r²SCAN run on WSe2, sheet, +1.2% biaxial strain in its plane finished: work function φ = 5.28 eV
PBE run on SnCdTe2, 2D sheet (remark: doubtful) finished: work function φ = 4.22 eV